Computed values

tetragonal V2Pd3 in I4/mmm, uniaxially strained by -3% along [110] by PBEsol → density of states within about 0.2 eV of the Fermi level 0.979 states/eV per atom, energy relative to the unstrained cell 5.224 meV/atom, uniaxial stress, positive in tension -3.733 GPa
FeSi-type chromium monogermanide, P = 9 GPa by HSE06 (remark: doubtful) → volume 13.2 Å³ per atom
hexagonal germanium selenide (GeSe) in P63/mmc, -2.4% (10-10) biaxial strain by SCAN → density of states within about 0.2 eV of the Fermi level 0.163 states/eV per atom, mean Fermi velocity 4.260 10⁵ m/s
monoclinic TiVN2 in C2/m, uniaxially strained by -0.75% along [001] by PBEsol → volume 8.9 Å³ per atom